First-principles data

According to r2SCAN+rVV10, a (011)-oriented surface of BeI4Sr (space group P21/c) has a surface energy of 0.16 J/m².
At the DFT-r2SCAN level, the (105) surface of NiPd2Pt2 (space group P4/mmm) shows a surface energy of 1.67 J/m².
According to DFT-r2SCAN, a (211)-oriented surface of GeHf3O8 (space group P-43m) has a surface energy of 1.62 J/m².
According to DFT-r2SCAN, the (20-21) surface of Sc3Ni7B2 (space group P63/mmc) (no spin) has a surface energy of 2.26 J/m².
At the DFT-r2SCAN level, a (001)-oriented surface of AsS2SiZr2 (space group P-4m2) shows a surface energy of 0.38 J/m².
At the DFT-r2SCAN level, the (31-2) surface of Hf2Zn2GeSi (space group C2/m) shows a surface energy of 1.11 J/m².
At the r2SCAN+rVV10 level, a (0001)-oriented surface of AlCsN5Si2W (space group P3) shows a surface energy of 0.13 J/m².
At the r2SCAN+rVV10 level, a (001)-oriented surface of PdRuSbTe3 (space group Pm) shows a surface energy of 0.79 J/m².
According to r2SCAN+rVV10, a (01-15)-oriented surface of Cs6OSn (space group R3m) has a surface energy of 0.18 J/m².
At the DFT-r2SCAN level, a (310)-oriented surface of AgCd7Mg8Te16 (space group P1) shows a surface energy of 0.29 J/m².
At the DFT-r2SCAN level, a (10-11)-oriented surface of COZr2 (space group P63mc) shows a surface energy of 2.05 J/m².
According to r2SCAN+rVV10, a (100)-oriented surface of N3TaTi (space group C2/m) has a surface energy of 1.10 J/m².